Calculated properties

## monoclinic AgBSe₂ (C2/m, #12)
GAM results
formation energy: 0.09 eV/atom

## cubic cesium silver bromide (Cs₃AgBr₄) (Pm3̄m, #221)
PET-OMAD-S (machine-learned potential) results
formation energy: -1.33 eV/atom

## tetragonal magnesium boronitride (P4/mmm, #123)
LDA results
remark: doubtful: it includes the strain energy of another functional's geometry
formation energy: -1.06 eV/atom

## trigonal InVSbF₆ (P3, #143)
SCAN+rVV10 results
remark: doubtful: it includes the strain energy of another functional's geometry
formation energy: -2.48 eV/atom

## orthorhombic ordered Ga₀.₅Al₀.₅P₀.₅Sb₀.₅ (Pmm2, #25)
BLYP results
formation energy: -0.43 eV/atom

## tetragonal Mg-Zn-Ga compound Mg₆ZnGa (I4/mmm, #139)
r2SCAN results
formation energy: -0.04 eV/atom

## tetragonal Au-Pd compound Au₆Pd (P4/mmm, #123)
r2SCAN results
formation energy: -0.01 eV/atom

## tetragonal Tl₂SbBi (I4̄2d, #122)
MACE-MPA-0 (machine-learned potential) results
formation energy: 0.17 eV/atom